When tetragonal (P4mm) PbTiO3(001) sandwiched between SrO-terminated SrRuO3(001) electrodes under short-circuit conditions (9 cation planes thick, ending in TiO2, cubic perovskite SrRuO3 strained to fit the film, abrupt single-domain model, polarity named as it started, planes counted from the interface that the polarization points away from) is calculated with r2SCAN+rVV10 (remark: not checked against measurements; the film lost most of its polarization as it relaxed), the out-of-plane polar cation–anion displacement in cation layer 7 is 0.01 angstrom, the out-of-plane polar cation–anion displacement in cation layer 8 is 0.00 angstrom and the out-of-plane polar cation–anion displacement in cation layer 9 is -0.02 angstrom.